First-principles data

r²SCAN gives Hf8Ni3Ag (P4/mmm, tetragonal) a volume of 18 Å³ per atom. r²SCAN gives Zr2IrAl (P21/m, monoclinic) a unscreened plasma energy of free electrons of 2.94 eV, a least unscreened plasma energy over polarisations of 2.45 eV, a lowest plasmon of 16.84 eV, a sunlight absorbed by an opaque piece of 46 %, a daylight through a 10 nm film of 24 % and a width of hyperbolic range of 0.00 eV.